First-principles data

Task: estimate the RPBE//r2SCAN+rVV10 result for the reaction Zn(C2H5)2(g) → ZnC2H5* + C2H5* (dissociative adsorption; ZnC2H5 goes to the Sb atom and C2H5 to the Ga atom) at two bonded surface atoms (bare Ga and bare Sb) on clean GaSb(110) (1.58 nm² cell) (remark: r2SCAN+rVV10 missed its lab check on barriers).
Answer: activation barrier (from the adsorbed state) 0.23 eV, transition-state energy (relative to the separated reactants) 0.55 eV, reverse barrier 0.76 eV and overall barrier (largest rise from any state to a later one) 0.55 eV

Task: estimate the PBE0-D3(BJ)/SMD//B3LYP-D4 result for Ge(SiH₃)(OH)₂–SiH₃ + H2O (aqueous Ge–Si cleavage, SiGe cluster model) (extra explicit H2O: 2, medium: pure water, mechanism: direct with no adduct, not the lowest path found) (remark: this method missed its lab check; ωB97M-V's barriers for Ge and SiGe are far above those from measured etch rates).
Answer: Gibbs energy barrier at 25 °C (largest rise from the reactants or any minimum reached first) 156.7 kJ/mol

Task: estimate the r2SCAN ΔSCF result for an O atom (neighbours Ga at 1.84 Å (which has 4 O), In at 2.17 Å (6 O), In at 2.19 Å (6 O)) in amorphous In-Ga-Zn oxide (In:Ga:Zn = 3:1:1) (defect-free, quenched sample 8) (remark: not checked against measurements; a learned potential made the glass).
Answer: core-level O 1s binding-energy shift (relative to its element's mean in the defect-free film) 0.25 eV

Task: estimate the r2SCAN on HSE06 geometries result for a defect pair of nitrogen substituting for oxygen and strontium substituting for hafnium in monoclinic hafnium oxide (charge +2, spin 1/2, on the O site with 3 Hf at a mean 2.08 Å, about C1 symmetry, nucleus: O with 4 Hf at 2.09 to 2.28 Å, 2.43 Å from the atom with the most spin).
Answer: quadrupole coupling eQVzz/h of ¹⁷O -0.96 MHz and net spin on the atom (in its Voronoi cell) 0.019 electrons